First-principles data

We ran r2SCAN on substitutional Mo on Si sites at the Σ11 (113)[1-10] symmetric tilt grain boundary of fluorite-type CoSi2 (substituting for Si 1.1 Å from the boundary plane, one solute atom per 0.94 nm²) (remark: not checked against measurements; the solute relaxes over 1 Å off that site) and found that its segregation energy relative to a substitutional site in bulk CoSi2 (negative = favorable segregation) is 0.29 eV.
When an isolated pair of neutral Sc and La atoms (lowest electronic state found) is calculated with scalar-relativistic r2SCAN, the HOMO level at 1.3 Å separation is -2.85 eV, the HOMO level at 1.4 Å separation is -3.09 eV, the HOMO level at 1.5 Å separation is -2.69 eV, the HOMO level at 1.6 Å separation is -2.43 eV, the HOMO level at 1.8 Å separation is -2.22 eV and the HOMO level at 2 Å separation is -2.63 eV.
We ran ωB97M-V//ωB97X-D3(BJ) on the gas-phase dissociative ionization e⁻ + CH2(SiMe3)2 → (CH3)2SiCH2Si(CH3)3⁺ (rearranged) + CH3 + 2 e⁻ (parent molecule: bis(trimethylsilyl)methane) (remark: not checked against measurements) and found that its thermochemical threshold at 0 K is 9.55 eV.
When an In atom (bonded to 6 O; 3.41 Å from the defect) at interstitial H (charge +1; as a hydroxyl; nearest metals Ga at 2.3 Å, Zn at 2.5 Å, In at 2.5 Å, Ga at 2.6 Å and Zn at 2.9 Å) in amorphous In-Ga-Zn-O (In:Ga:Zn = 2:1:2) is calculated with r2SCAN (remark: such values missed their lab check, which had only other elements; a learned potential made the glass), the QCC C_Q for In-115 is 337 MHz and the electric field gradient asymmetry parameter is 0.85.
We ran optB88-vdW on rev-vdW-DF2 geometries on an ordered monolayer of the carboxylic acid C5H10O2 (R-COOH → RCOO* + ½ H2, R = butyl) on clean Co(0001) (5.44 molecules per nm², 2 per cell) (remark: not checked against measurements; uncertain by about 0.2 μB) and found that its coating-induced spin moment change of the ferromagnetic slab is -0.1 μB per molecule.
We ran r2SCAN+rVV10 on zinc blende AlN with Si on 18.8% of the cation sites and compensating vacancies on 6.25% of the cation sites (stress-free, one quasi-random Al36Si9N48 cell) (remark: not checked against measurements) and found that its relative energy (wurtzite phase = 0) is 64.0 meV per formula unit.
We ran ωB97M-V//ωB97X-D3(BJ) on the gas-phase dissociation AsMe2Ph → AsMePh + CH3 (remark: not checked against measurements) and found that its bond dissociation energy at 0 K is 2.66 eV.
When the reaction IiPr → C9H15N2* + H* (by C-H scission; IiPr = 1,3-diisopropylimidazol-2-ylidene) on clean Mo(110) (1.12 nm² cell) is calculated with optB88-vdW//r2SCAN+rVV10 (remark: not checked against measurements), the reaction energy from the separated reactants to the adsorbed products, with the surface annealed is -3.69 eV.
We ran r2SCAN on an Ga3≡As• dangling bond near the HfO2/GaAs(110) interface (1.2 Å into the GaAs from interface 2, the lower (110) face of GaAs against HfO2, total charge 0, reaction: As• + H2 → As-H + H) (remark: one path at one site in one model; the released atom ends up bonded, not free; only H's modes are counted; not checked against measurements) and found that its ZPE correction to the forward barrier (H) is -0.101 eV, its ZPE correction to Ea,fwd with D in place of H is -0.072 eV, its ZPVE correction to the reverse reaction barrier with H is -0.121 eV, its ΔZPE‡_rev (D) is -0.086 eV, its ZPE correction to the reaction energy (H) is 0.020 eV and its ZPE(final state) − ZPE(initial state), D isotope is 0.014 eV.
When a surface Al atom (bonded to 3 N, and to Cl of the adsorbate; 0.1 Å above the adsorbate-free surface's top heavy atom) beside reacted HCl (split into Cl (on Al) and H (on N)) on clean AlN(10-10) (coverage 1.08 per nm²) is calculated with PBEsol ΔSCF on r2SCAN+rVV10 geometries (remark: its lab check passed, but had no case like this; other products may be lower), the binding energy offset of the aluminum 2p3/2 photoemission peak from the substrate's own peak is 0.75 eV.
We ran optB88-vdW//rev-vdW-DF2 on MoCp2(NH) adsorbed on Mo/N-terminated β-Mo2N(001) (remark: the same calculation in rev-vdW-DF2 missed its lab check; the program warned about an electronic state; some starts fell apart, so it may be short-lived) and found that its reaction energy to form it from solid molybdenum and gaseous CH4, NH3 and H2 is 8.41 eV.
When a slab model of the tetragonal ZrO2 (001) surface (P42/nmc, free-standing, 8 cation layers) (indexed on a 3.6 × 3.6 × 5.2 Å cell, in-plane lattice relaxed, with areas as cut, bare) is calculated with r2SCAN+rVV10 (remark: not checked against measurements; the film left that phase as it relaxed, and what it became depends on the search), the eff. coordination no., cation layer 1 from the surface, avg. of both faces is 5.1, the eff. coordination no., cation layer 2 from the surface, avg. of both faces is 6.2, the eff. coordination no., cation layer 3 from the surface, avg. of both faces is 6.6 and the eff. coordination no., cation layer 4 from the surface, avg. of both faces is 6.6.
We ran r2SCAN on C diffusion along the coincidence interface of Rh(111) with Si-terminated 3C-SiC(111) (matched at 4:3 surface cells, rotated by 30°, SiC strained by 0.7% and 0.7%) (remark: this method missed its lab check; an idealized interface) and found that its total activation energy for diffusion along [-101] is 1.38 eV, its total activation energy for diffusion along [1-21] is 1.38 eV, its activation energy in the easiest direction minus the bulk value is -0.23 eV and its activation energy of the triple product sδD_gb minus that of bulk diffusion (easiest direction) is -0.63 eV.
We ran r2SCAN on an O atom (bonded to 1 In, 1 Ga and 2 Zn; 2.84 Å from the defect) at an O vacancy holding one H (charge +1; as H on metal; the missing O was bonded to 3 In and 1 Zn; nearest metals In at 2.1 Å, In at 2.1 Å, In at 2.5 Å, Zn at 2.7 Å and Ga at 3.1 Å) in InGaZnO4 (amorphous, quench rate = 3 K/ps) (remark: such values missed their lab check; a learned potential made the glass; the sign means little, as η is near 1) and found that its ¹⁷O C_Q is 2.46 MHz and its electric field gradient asymmetry parameter is 0.92.
When interstitial sodium in monoclinic arsenic(III) telluride is calculated with HSE06 (remark: this charge state isn't settled), the shortest Na–Te bond length, q = +1 is 2.98 Å and the shortest Na–As bond length, q = -1 is 2.77 Å.
When O_i at the Σ3 (111)[1-10] STGB in CsCl-type RuAl (one solute atom per 0.62 nm²) is calculated with RPBE (remark: not checked against measurements), the minimum segregation energy over all sites, referenced to an interstitial site in bulk RuAl (negative = attractive) is -0.84 eV.
When solid Ti(C7H7)(C5H5) (C7H7 has SMILES C1=CC=C[CH-]C=C1) (molecular crystal, space group Pnma, 4 formula units per primitive cell, hypothetical packing copied from the Zr analogue) is calculated with rev-vdW-DF2, the mean Ti-C bond length is 2.260 Å, the nearest C–H distance between neighboring molecules is 2.53 Å, the smallest intermolecular H–H separation is 2.27 Å and the smallest intermolecular C–C separation is 3.55 Å.
We ran r2SCAN+rVV10 on the reaction Ru(tmm)(CO)3 → Ru(tmm)(CO)2* + CO (Ru(tmm)(CO)3 = tricarbonyl(trimethylenemethane)ruthenium) at a full inhibitor layer of butyltrihydroxysilane (bound by Si(nBu)(OH)3 + NH2* → SiC4H11O3* + NH3; 3.4 per nm²), less one molecule per cell, on amorphous Si3N4 with 4.3 NH2 and 4.3 NH per nm² (1.16 nm² cell) (remark: one patch of a glass that a learned potential made; the reference layer relaxed to a lower form; the slab has a lower form) and found that its Bader net atomic charge of the reacting N at the saddle point is -1.58 e, its Bader net atomic charge of the reacting Ru at the saddle point is 0.85 e and its Bader net atomic charge of the reacting C at the saddle point is 1.14 e.
We ran B3LYP-D4/C-PCM on the reaction Si(OH)3-OTi(OH)3 + HF2⁻ (aqueous Si–O cleavage, Ti silicate cluster model) (3 further explicit waters, etchant at 1 mol/L, associative path) (remark: this method missed its lab check; the metal has fewer neighbors than in many solids, so may react far more easily than its film; the metal may hold too few waters; forms with a further bridge, which can be much lower, were left out) and found that its Gibbs free energy increase at 25 °C between the two points that define the ωB97M-V barrier is 57.1 kJ/mol.
We ran PW6B95-D3(BJ)//ωB97X-D3(BJ) on the gas-phase RhCl3 + Si2H6 silylation product complex before separation into Rh(SiH3)Cl2 and SiH3Cl (singlet) (remark: not checked against measurements; a ground state's spin is unsure) and found that its enthalpy relative to the separated reactants at 298 K is -291.2 kJ/mol.
When a titanium substitutional in gold in Fm-3m, No. 225 is calculated with r2SCAN (remark: it's magnetic in only some functionals), the ΔV_rel, 216-site supercell is -1.4 Å³, the shortest defect–Au distance is 2.87 Å, the Bader charge of the Ti defect atom is 1.59 e and the local magnetic moment of the Ti defect atom, positive when parallel to the cell's total moment is 0.83 μ_B.
When the reaction O-H* + Hf(MeCp)2Me2 → O-Hf(MeCp)Me2* + MeCpH (Hf(MeCp)2Me2 = dimethylbis(methylcyclopentadienyl)hafnium) on amorphous Ta2O5 with 4.7 OH/nm² (1.27 nm² cell) is calculated with HSE06-D3(BJ)//r2SCAN+rVV10 (remark: not checked against measurements; one patch of a glass that a learned potential made; the slab has a lower form), the ΔE, separated reactants → adsorbed products is -1.72 eV, the E(separated products) − E(separated reactants) is -0.91 eV and the by-product desorption energy is 0.81 eV.
We ran PBEsol on r2SCAN geometries on Sc on Zn's site at the I2 stacking fault on (0001) in ZnO in P63mc (charge +1) (remark: not checked against measurements) and found that its dopant segregation energy at the site closest to the fault plane, taken from the side of the polar fault with the lower dopant energy, negative values meaning segregation is favored is 0.139 eV and its minimum segregation energy over sites near the planar fault, for the side of the polar fault on which the defect has the lower energy, negative if bound to the fault is 0.010 eV.
We ran r2SCAN+rVV10//rev-vdW-DF2 on SiCl4 adsorbed on Si-terminated C49-TiSi2(021) (axes a < c < b) (remark: the same calculation in rev-vdW-DF2 missed its lab check on binding energies) and found that its adsorption free energy in the harmonic approximation at 200 °C and 10 Pa is 0.81 eV, its adsorption free energy in the harmonic approximation at 300 °C and 10 Pa is 1.04 eV and its adsorption free energy in the harmonic approximation at 400 °C and 10 Pa is 1.27 eV.
We ran rev-vdW-DF2 on the reaction HI* + O* → OH* + I* on Si-terminated Mo3Si(110) (remark: this method missed its lab check; the top lies below the separated reactants or products) and found that its activation barrier with respect to the separately adsorbed reactants is -0.03 eV.
We ran r2SCAN on interstitial silicon in Ta4N5 in I4/m, No. 87 and found that its partial charge on silicon from Bader analysis is 3.09 e, its μ(Si) is 0.0 μ_B, its Ω_rel is 3.6 Å³ and its d_min(Si-N) is 1.92 Å.
When an interstitial O2 molecule in amorphous In-Ga-Zn oxide (In:Ga:Zn = 2:1:3) (at a site beside a void where it rests at charge 0 as a triplet O2 molecule, with O bonded to no metal, and O bonded to Zn at 2.19 Å) is calculated with DD-PBE0 (remark: a learned potential made the glass; not checked against measurements, and a related check on crystals missed; one site in one model), the (0/2-) CTL below the CBM is 1.06 eV, the (0/-) CTL below the CBM is 1.28 eV and the (-/2-) CTL below the CBM is 0.83 eV.
When the isolated neutral He–Tl diatomic system (lowest electronic state found, spin-unrestricted) is calculated with scalar-relativistic r2SCAN, the N↑ − N↓ at 1.4 Å separation is 1, the N↑ − N↓ at 1.5 Å separation is 1, the N↑ − N↓ at 1.6 Å separation is 1, the N↑ − N↓ at 1.8 Å separation is 1, the N↑ − N↓ at 2 Å separation is 1 and the N↑ − N↓ at 2.2 Å separation is 1.
We ran r2SCAN+rVV10 on rescaled r2SCAN geometries on F at a vacancy trap on the N sublattice of dititanium nitride in P4_2/mnm, No. 136 (F next to 6 Ti) (remark: not checked against measurements) and found that its binding energy of interstitial fluorine to the vacancy excluding ZPE (positive for attraction) is 0.74 eV and its trapping energy of interstitial fluorine at the vacancy (positive if trapping is favourable, including r2SCAN zero-point energy) is 0.73 eV.
When the 180° DW on (10-10) in wurtzite-type Al0.833Sc0.083Y0.083N (the zigzag inversion boundary IDB*, one random arrangement of 216 sites) is calculated with r2SCAN+rVV10 (remark: not checked against measurements), the γDW is 197 mJ/m² and the mean DW migration barrier, planar wall, per step is 491 mJ/m².
We ran RPBE on r2SCAN geometries on aluminum diffusion via vacancies in rhenium in P6_3/mmc, No. 194 (on Re's site, paired with a vacancy of Re) (remark: not checked against measurements) and found that its migration energy for three-dimensional diffusion is 1.64 eV, its highest saddle-point energy for solute jumps, relative to the most stable solute–vacancy pair is 1.08 eV and its binding energy of the solute–vacancy pair (positive values mean binding) is 0.18 eV.
We ran LAK on r2SCAN geometries on an In atom (bonded to 6 O; to 5 O without the defect; 3.78 Å from the defect) at an O vacancy (charge 0; the missing O was bonded to 1 In, 1 Ga and 2 Zn; nearest metals Ga at 1.7 Å, Zn at 1.8 Å, Zn at 1.9 Å, In at 2.6 Å and Ga at 3.3 Å) in amorphous In-Ga-Zn-O (In:Ga:Zn = 3:1:2) (remark: such values missed their lab check, which had only other elements; a learned potential made the glass) and found that its QCC C_Q for In-115 is 262 MHz.